First-principles data

According to r2SCAN+rVV10, CO on chlorinated α-phase Al2O3(0001), terminal Cl density 5.1 nm⁻², bridging OH density 5.1 nm⁻² (molecular adsorbate, areal density 0.73 nm⁻²) has a min. nonbonded d(C···H), C in adsorbate, H in surface of 2.02 angstrom and a largest change in C–O bond distance upon adsorption of -0.004 angstrom.

According to r2SCAN+rVV10, CH4 adsorbed on α-cristobalite SiO2(101) with 4.9 OCH3 per nm² (coverage 0.61 per nm², intact) has a min. nonbonded d(C···H), C in adsorbate, H in surface of 2.85 angstrom and a largest change in C–H bond distance upon adsorption of 0.002 angstrom.

According to r2SCAN+rVV10, SiMe4 adsorbed on Si0.5Ge0.5(100), with OH on each dimer's Si and H on its Ge, on alternate sides of the row (molecular adsorbate, areal density 0.82 nm⁻²) (remark: one random arrangement of the alloy) has a min. nonbonded d(C···H), C in adsorbate, H in surface of 2.44 angstrom.